Simulation summary

freestanding (001)-oriented monoclinic ZrO2 (P21/c) thin film with a thickness of 6 cation layers, 27 Å² surface cell, 2 HCl added to each of the top and bottom faces by r2SCAN+rVV10 (remark: not checked against measurements; sensitive to the arrangement of H; the k-mesh can miss a band edge) => electron affinity (from the bulk band edge, mean of both faces) 4.85 eV